Calculated properties

r2SCAN meta-GGA run on NbRu4Ga3 in Im-3m, spin-orbit: if heavy finished: ρ(300 K) for 8 nm × 8 nm wire (r2SCAN, SOC-corrected where applicable) = 18.7 uOhm cm
r2SCAN meta-GGA run on YGeH in Cmcm, spin-orbit: if heavy finished: ρ(300 K) for 8 nm × 8 nm wire (r2SCAN, SOC-corrected where applicable) = 38.5 uOhm cm
r2SCAN meta-GGA run on TiGeSi in Cmcm finished: ρ(300 K) for 8 nm × 8 nm wire (r2SCAN, SOC-corrected where applicable) = 35.2 uOhm cm, Drude relaxation time at 300 K (r2SCAN, with any spin-orbit correction) = 25.8 fs, r2SCAN Ziman electron-phonon resistivity at 77 K, SOC-corrected where applicable = 1.68 uOhm cm, r²SCAN intraband plasma frequency with spin-orbit coupling correction, if any = 3.04 eV, (1/ρ)(dρ/dT) of the phonon-limited resistivity at 300 K in r2SCAN with any SOC correction = 0.413 % per K, electrical resistivity anisotropy ratio (max/min) = 3.24
r2SCAN meta-GGA run on Ti2V2AlC3 in P63/mmc, spin-orbit: if heavy finished: ρ(300 K) for 8 nm × 8 nm wire (r2SCAN, SOC-corrected where applicable) = 31.3 uOhm cm
r2SCAN meta-GGA run on LiPd2Ag2 in P63/mmc, spin-orbit: if heavy finished: ρ(300 K) for 8 nm × 8 nm wire (r2SCAN, SOC-corrected where applicable) = 8.3 uOhm cm
r2SCAN meta-GGA run on Mg4O in R-3m, spin-orbit: if heavy finished: ρ(300 K) for 8 nm × 8 nm wire (r2SCAN, SOC-corrected where applicable) = 14.4 uOhm cm
r2SCAN meta-GGA run on Sc2ZnB6 in P6/mmm, spin-orbit: if heavy finished: ρ(300 K) for 8 nm × 8 nm wire (r2SCAN, SOC-corrected where applicable) = 14.8 uOhm cm
r2SCAN meta-GGA run on Zr6CO2 in P-31m finished: ρ(300 K) for 8 nm × 8 nm wire (r2SCAN, SOC-corrected where applicable) = 144.7 uOhm cm, Drude relaxation time at 300 K (r2SCAN, with any spin-orbit correction) = 4.6 fs, r2SCAN Ziman electron-phonon resistivity at 77 K, SOC-corrected where applicable = 17.73 uOhm cm, r²SCAN intraband plasma frequency with spin-orbit coupling correction, if any = 2.80 eV, phonon-limited (1/ρ)(dρ/dT) at T = 300 K = 0.387 % per K, ratio of worst-direction to best-direction resistivity in r2SCAN, after any SOC correction = 1.09
r2SCAN meta-GGA run on MgPdBe4 in F-43m, spin-orbit: if heavy finished: ρ(300 K) for 8 nm × 8 nm wire (r2SCAN, SOC-corrected where applicable) = 90.2 uOhm cm
r2SCAN meta-GGA run on Mg2PdZnGe2 in P-4m2, spin-orbit: if heavy finished: ρ(300 K) for 8 nm × 8 nm wire (r2SCAN, SOC-corrected where applicable) = 27.1 uOhm cm
r2SCAN meta-GGA run on YSc2Ti3B12 in P6/mmm finished: ρ(300 K) for 8 nm × 8 nm wire (r2SCAN, SOC-corrected where applicable) = 18.6 uOhm cm, Drude relaxation time at 300 K (r2SCAN, with any spin-orbit correction) = 22.3 fs, ρ_ph(77 K) from Ziman's resistivity formula = 0.25 uOhm cm, r²SCAN intraband plasma frequency with spin-orbit coupling correction, if any = 5.19 eV, (1/ρ)(dρ/dT) of the phonon-limited resistivity at 300 K in r2SCAN with any SOC correction = 0.540 % per K, ratio of worst-direction to best-direction resistivity in r2SCAN, after any SOC correction = 1.27
r2SCAN meta-GGA run on Zr5Al3C7 in P3m1, spin-orbit: if heavy finished: ρ(300 K) for 8 nm × 8 nm wire (r2SCAN, SOC-corrected where applicable) = 47.1 uOhm cm
the Boltzmann equation for a metal (on r2SCAN's electron-phonon coupling, with PBEsol's spin-orbit correction) run on Pt2Se3 in R-3m finished: ρ(300 K) for 8 nm × 8 nm wire (r2SCAN, SOC-corrected where applicable) = 57.5 uOhm cm, Drude relaxation time at 300 K (r2SCAN, with any spin-orbit correction) = 14.1 fs, electrical resistivity anisotropy ratio (max/min) = 19.22, electron-phonon resistivity at 300 K along the direction of highest conductivity = 41.53 uOhm cm
r2SCAN meta-GGA run on ScTiGaAl5 in P4/mmm, spin-orbit: if heavy finished: ρ(300 K) for 8 nm × 8 nm wire (r2SCAN, SOC-corrected where applicable) = 30.6 uOhm cm
r2SCAN meta-GGA run on Zr2InC in R-3m, spin-orbit: if heavy finished: ρ(300 K) for 8 nm × 8 nm wire (r2SCAN, SOC-corrected where applicable) = 22.8 uOhm cm
r2SCAN meta-GGA run on Ti2AlC in R-3m finished: ρ(300 K) for 8 nm × 8 nm wire (r2SCAN, SOC-corrected where applicable) = 19.4 uOhm cm, Drude relaxation time at 300 K (r2SCAN, with any spin-orbit correction) = 24.3 fs, ρ_ph(77 K) from Ziman's resistivity formula = 1.05 uOhm cm, r²SCAN intraband plasma frequency with spin-orbit coupling correction, if any = 3.74 eV, (1/ρ)(dρ/dT) of the phonon-limited resistivity at 300 K in r2SCAN with any SOC correction = 0.441 % per K, ratio of worst-direction to best-direction resistivity in r2SCAN, after any SOC correction = 4.81